{"formula": "gas-phase reaction P(NMe2)3 + NH3 → P(NH2)(NMe2)2 + HNMe2", "xc": "CCSD(T)//PBE0-D3(BJ)", "remark": "not checked against measurements", "heat of reaction at 298 K (ΔH, negative if exothermic) [kJ/mol]": 13.3}
{"formula": "fluorinated m-ZrO2(-111) with 18.0 F/nm²", "case": "reaction Zr(hfac)* + 3 F* → Zr vacancy + ZrF3(hfac)(g) at a top Zr atom (originally bonded to already come out onto the surface, 6.4 Å from its site, and has 6 F), in a rebuilt form of the surface, 1.33 nm² cell", "xc": "rev-vdW-DF2//r2SCAN+rVV10", "remark": "not checked against measurements; the surface has many rebuilt forms, and lower ones may exist; the surface is metastable, as it has a lower form", "energy change on desorption of the etch product [eV]": 2.25}